| Crystal | Symmetry | Case | Theory | Remark | Result |
|---|---|---|---|---|---|
| bare α-Al2O3(0001) | - | C atom (in C11H10Co2O5; bonded to 3 H and C; one of 3 alike) of the adsorbed product of the step CCTBA → CO* + C11H10Co2O5* (CCTBA dissociates at its Co-C bond), coverage 0.73 per nm² | PBEsol ΔSCF on r²SCAN+rVV10 geometries | not checked against measurements; the product may have lower forms | core-level C 1s binding-energy shift (relative to C bonded to 3 H and C in gaseous CCTBA) -0.71 eV |
| Mo(110)-(2×1) with 0.5 ML of O in threefold hollow sites | - | C atom (in CH3; bonded to 3 H, and to 3 Mo of the surface) of the adsorbed product of the step InMe3 → InMe2* + Me*, coverage 0.89 per nm² | r²SCAN ΔSCF on r²SCAN+rVV10 geometries | not checked against measurements; the product may have lower forms | core-level C 1s binding-energy shift (relative to C bonded to 3 H and In in gaseous InMe3, after adding the adsorbate-free surface's work function) -0.46 eV; initial-state part of the C 1s shift (relative to C bonded to 3 H and In in gaseous InMe3, after adding the adsorbate-free surface's work function) 2.12 eV; final-state (screening) part of the C 1s shift (relative to C bonded to 3 H and In in gaseous InMe3, after adding the adsorbate-free surface's work function) -2.58 eV |
| pristine β-Ga<sub>2</sub>O<sub>3</sub>(010) | - | C atom (in C4H10AlO; bonded to 3 H and C; 3.2 Å above the adsorbate-free surface's top heavy atom) of reacted AlMe2(OiPr) (split into C4H10AlO (on Ga and O) and CH3 (on Ga)), coverage 0.73 per nm² | r²SCAN ΔSCF on r²SCAN+rVV10 geometries | not checked against measurements; the surface is metastable, as it has a lower form; other products may be lower | core-level C 1s binding-energy shift (relative to C bonded to 3 H and C in gaseous AlMe2(OiPr)) -0.35 eV; initial-state part of the C 1s shift (relative to C bonded to 3 H and C in gaseous AlMe2(OiPr)) 0.60 eV; final-state (screening) part of the C 1s shift (relative to C bonded to 3 H and C in gaseous AlMe2(OiPr)) -0.95 eV |
| β-Si<sub>3</sub>N<sub>4</sub> (0001) with surface densities of 6.0 nm⁻² for NH<sub>2</sub> and 6.0 nm⁻² for NH | - | C atom (in C5H4F3O2, which has no bond to the surface; bonded to 3 F and C) of reacted trifluoroacetylacetone (enol) (split into C5H4F3O2 (with no bond to the surface) and H (on N)), coverage 0.67 per nm² | r²SCAN ΔSCF on r²SCAN+rVV10 geometries | not checked against measurements; other products may be lower; less sure, as electrons probably drifted into a level that the hole pulls down | core-level C 1s binding-energy shift (relative to C bonded to 3 F and C in gaseous Htfac) -2.19 eV; final-state (screening) part of the C 1s shift (relative to C bonded to 3 F and C in gaseous Htfac) -0.96 eV |
| nitrided SiO2 on the polar faces of 4H-SiC | - | C atom (bonded to 4 Si at 1.78 to 1.87 Å; 2.7 Å from the defect's centre; 1.6 Å into the 4H-SiC from the interface at the Si face (0001) of 4H-SiC) at interstitial H (charge +1; 1.1 Å into the amorphous SiO2 from the interface at the Si face (0001) of 4H-SiC) in a stack | r²SCAN ΔSCF on HSE06 geometries | atoms' shifts narrowly missed their lab check; one small model of the interface | core-level C 1s binding-energy shift (relative to the same atom without the defect) 1.58 eV |
| (101) face of alpha-cristobalite SiO<sub>2</sub> with 2.4 O-bound trimethylsilyl groups and 2.4 OH groups per square nanometre | - | C atom (in a molecule with no bond to the surface; bonded to H and 2 C) of intact adsorbed 2,2,6,6-tetramethyl-3,5-heptanedione (enol), coverage 0.61 per nm² | HSE06 ΔSCF on r²SCAN+rVV10 geometries | not checked against measurements; one of several forms of this termination | core-level C 1s binding-energy shift (relative to C bonded to H and 2 C in gaseous Hthd) -0.05 eV |
| NiSi(010) (clean surface, Pnma indexing, b = shortest axis) | - | C atom (bonded to H and 2 C; one of 2 alike) of intact adsorbed CoCp2, coverage 0.89 per nm² | r²SCAN ΔSCF on r²SCAN+rVV10 geometries | not checked against measurements; the thin slab distorts; the surface is metastable, as it has a lower form; partly dissociated, with a bond stretched by over 18%; a bond of the surface opens | core-level C 1s binding-energy shift (relative to C bonded to 4 H in gaseous CH4, after adding the adsorbate-free surface's work function) -1.94 eV; initial-state part of the C 1s shift (relative to C bonded to 4 H in gaseous CH4, after adding the adsorbate-free surface's work function) 1.73 eV; final-state (screening) part of the C 1s shift (relative to C bonded to 4 H in gaseous CH4, after adding the adsorbate-free surface's work function) -3.67 eV |
| chlorinated monoclinic HfO<sub>2</sub>(-111) bearing Cl at 2.3 terminal and 6.9 bridging sites per nm² | - | C atom (bonded to H and 2 O) of intact adsorbed HCOOH, coverage 0.76 per nm² | HSE06 ΔSCF on r²SCAN+rVV10 geometries | not checked against measurements; less sure, as electrons probably drifted into a level that the hole pulls down | core-level C 1s binding-energy shift (relative to C bonded to H and 2 O in gaseous HCOOH) -0.21 eV |
| bare monoclinic ZrO2(-111) | - | C atom (in C2H5; bonded to 3 H and C, and to Zr of the surface) of the adsorbed product of the step ZnEt* → Zn* + Et* (earlier: ZnEt2 dissociates at its bond to Et), coverage 0.75 per nm² | HSE06 ΔSCF on r²SCAN+rVV10 geometries | not checked against measurements; the product may have lower forms | core-level C 1s binding-energy shift (relative to C bonded to 3 H and C in gaseous ZnEt2) -0.81 eV |
| bare Ru(0001) surface | - | C atom (bonded to 3 H and Si; one of 6 alike) of intact adsorbed SiMe3(NHSiMe3), coverage 0.99 per nm² | PBEsol ΔSCF on r²SCAN+rVV10 geometries | not checked against measurements; at best metastable, as a reacted form is lower; the hole is probably overscreened in this small cell; a charge-transfer final state, so the main line may lie higher | core-level C 1s binding-energy shift (relative to C bonded to 3 H and Si in gaseous SiMe3(NHSiMe3), after adding the adsorbate-free surface's work function) 0.06 eV |
| aluminum nitride (AlN) | - | carbon-zirconium pair (CN–ZrAl), charge 0, atom: C with 3 Al at 1.92 Å and 1 Zr at 2.04 Å, part of the defect | HSE06 ΔSCF on r²SCAN geometries | such values missed their lab check | core-level C 1s binding-energy shift (relative to C on N's site at charge -1) 1.00 eV |
| Si<sub>0.5</sub>Ge<sub>0.5</sub>(100)-(2×1) slab whose dimer atoms each carry one H | - | C atom (in C2H6Al; bonded to 3 H and Al; one of 2 alike) of the adsorbed product of the step Si-H* + AlMe3 → Si-AlMe2* + CH4, coverage 0.82 per nm² | r²SCAN ΔSCF on r²SCAN+rVV10 geometries | not checked against measurements; one random arrangement of the alloy; the product may have lower forms | core-level C 1s binding-energy shift (relative to C bonded to 3 H and Al in gaseous AlMe3) -0.96 eV; initial-state part of the C 1s shift (relative to C bonded to 3 H and Al in gaseous AlMe3) 0.51 eV; final-state (screening) part of the C 1s shift (relative to C bonded to 3 H and Al in gaseous AlMe3) -1.47 eV |
| bare wurtzite ZnO(10-10) | - | C atom (in C3H7O; bonded to 3 H and C; one of 2 alike) of the adsorbed product of the step Ti(OiPr)4 → Ti(OiPr)3* + OiPr*, coverage 0.75 per nm² | PBEsol ΔSCF on r²SCAN+rVV10 geometries | not checked against measurements; the product may have lower forms | core-level C 1s binding-energy shift (relative to C bonded to 3 H and C in gaseous Ti(OiPr)4) -0.36 eV |
| Ge(100)-2×1 surface saturated with H–Ge–Ge–OH dimers, all oriented the same way within a row | - | C atom (in C5H2F6O2; bonded to 3 F and C; one of 2 alike) of reacted hexafluoroacetylacetone (enol) (turned into C5H3F6O3 (with OH from the slab, on Ge)), coverage 0.78 per nm² | r²SCAN ΔSCF on r²SCAN+rVV10 geometries | not checked against measurements; other products may be lower | core-level C 1s binding-energy shift (relative to C bonded to 3 F and C in gaseous Hhfac, a mean over 2 such atoms) -2.24 eV; initial-state part of the C 1s shift (relative to C bonded to 3 F and C in gaseous Hhfac, a mean over 2 such atoms) -0.85 eV; final-state (screening) part of the C 1s shift (relative to C bonded to 3 F and C in gaseous Hhfac, a mean over 2 such atoms) -1.39 eV |
| bare 4H-SiC(11-20) | - | C atom (in C2H3O2; bonded to 3 H and C) of reacted acetic acid (split into C2H3O2 (on C and Si) and H (on C)), coverage 0.93 per nm² | r²SCAN ΔSCF on r²SCAN+rVV10 geometries | not checked against measurements; other products may be lower | core-level C 1s binding-energy shift (relative to C bonded to 3 H and C in gaseous AcOH) -1.80 eV; initial-state part of the C 1s shift (relative to C bonded to 3 H and C in gaseous AcOH) -0.03 eV; final-state (screening) part of the C 1s shift (relative to C bonded to 3 H and C in gaseous AcOH) -1.77 eV |
| bare W(110) | - | C atom (bonded to H and 2 C, and to 2 W of the surface; one of 2 alike) of intact adsorbed aniline, coverage 0.88 per nm² | PBEsol ΔSCF on r²SCAN+rVV10 geometries | not checked against measurements | core-level C 1s binding-energy shift (relative to C bonded to H and 2 C in gaseous aniline, C-C 1.39 Å, the higher in binding energy of 2 such, after adding the adsorbate-free surface's work function) -0.53 eV |
| OH/H<sub>2</sub>O-terminated GaN(0001) (3:1, one adsorbate on each top Ga atom) | - | C atom (in C2H5Zn; bonded to 3 H and C) of the adsorbed product of the step O-H* + ZnEt2 → O-ZnEt* + C2H6, coverage 0.95 per nm² | r²SCAN ΔSCF on r²SCAN+rVV10 geometries | not checked against measurements; the slab has an unscreened polarization field; the surface is metastable, as it has a lower form; the product may have lower forms | core-level C 1s binding-energy shift (relative to C bonded to 3 H and C in gaseous ZnEt2) -1.29 eV; initial-state part of the C 1s shift (relative to C bonded to 3 H and C in gaseous ZnEt2) -0.38 eV; final-state (screening) part of the C 1s shift (relative to C bonded to 3 H and C in gaseous ZnEt2) -0.91 eV |
| cubic carbon (C) | Fd-3m, #227 | boron-sulfur pair (BC–SC), charge -1, atom: C with 3 C at 1.53 to 1.54 Å and 1 B at 1.55 Å, 1.5 Å from the defect | PBEsol ΔSCF on r²SCAN geometries | such values missed their lab check; one k-point can split like atoms by about 0.3 eV | core-level C 1s binding-energy shift (relative to the perfect crystal) -1.92 eV |
| bare Ir(111) | - | C atom (in C2CoNO3; bonded to O and Co) of reacted Co(CO)3(NO) (split into C2CoNO3 (on Ir) and CO (on Ir)), coverage 0.98 per nm² | RPBE ΔSCF on r²SCAN+rVV10 geometries | not checked against measurements; other products may be lower | core-level C 1s binding-energy shift (relative to C bonded to O and Co in gaseous Co(CO)3(NO), after adding the adsorbate-free surface's work function) -2.77 eV |
| hydroxyl-covered anatase TiO<sub>2</sub>(001) with a terminal OH density of 4.7 × 10¹⁴ cm⁻² | - | C atom (bonded to 2 H and 2 C) of intact adsorbed Si(nPr)(OMe)3, coverage 0.78 per nm² | r²SCAN ΔSCF on r²SCAN+rVV10 geometries | not checked against measurements; the real surface's full reconstruction is left out | core-level C 1s binding-energy shift (relative to C bonded to 2 H and 2 C in gaseous Si(nPr)(OMe)3) -0.56 eV; initial-state part of the C 1s shift (relative to C bonded to 2 H and 2 C in gaseous Si(nPr)(OMe)3) 0.57 eV; final-state (screening) part of the C 1s shift (relative to C bonded to 2 H and 2 C in gaseous Si(nPr)(OMe)3) -1.13 eV |
| bare (110) surface of rutile SnO<sub>2</sub> | - | C atom (in C9H17HfN2; bonded to H, 2 C and Hf; one of 5 alike) of reacted HfCp(NMe2)3 (split into C9H17HfN2 (on O) and C2H6N (on Sn)), coverage 0.78 per nm² | HSE06 ΔSCF on r²SCAN+rVV10 geometries | not checked against measurements; other products may be lower | core-level C 1s binding-energy shift (relative to C bonded to H, 2 C and Hf in gaseous HfCp(NMe2)3) 0.82 eV |
| bare Cu(111) | - | C atom (bonded to 3 H and O; one of 2 alike) of intact adsorbed SiMe2(OMe)2, coverage 1.14 per nm² | RPBE ΔSCF on r²SCAN+rVV10 geometries | not checked against measurements; the hole is probably overscreened in this small cell | core-level C 1s binding-energy shift (relative to C bonded to 3 H and O in gaseous SiMe2(OMe)2, after adding the adsorbate-free surface's work function) -0.77 eV |
| amorphous InGaZnO<sub>4</sub> bearing 6.9 OH groups per square nanometer | - | C atom (in C8H20N2OTa; bonded to 2 H, N and C; one of 2 alike) of the adsorbed product of the step O-Ta(NtBu)(NEt2)2* + H2O → O-Ta(NtBu)(NEt2)(OH)* + HNEt2 (earlier: Ta(NtBu)(NEt2)3 binds at O-H and loses NEt2 as HNEt2), coverage 0.86 per nm² | HSE06 ΔSCF on r²SCAN+rVV10 geometries | not checked against measurements; one small patch, and a learned potential made the glass; the surface is metastable, as it has a lower form; the product may have lower forms | core-level C 1s binding-energy shift (relative to C bonded to 2 H, N and C in gaseous Ta(NtBu)(NEt2)3, a mean over 6 such atoms) -1.12 eV |
| fluorine-passivated Si(100)-2×1 surface with a single F on every dimer atom | - | C atom (in C6H16NSi; bonded to H, N and 2 C; one of 2 alike) of reacted SiH3(NiPr2) (split into C6H16FNSi (with F from the slab, with no bond to the surface) and H (on Si)), coverage 0.85 per nm² | PBEsol ΔSCF on r²SCAN+rVV10 geometries | not checked against measurements; other products may be lower | core-level C 1s binding-energy shift (relative to C bonded to H, N and 2 C in gaseous SiH3(NiPr2)) -0.09 eV |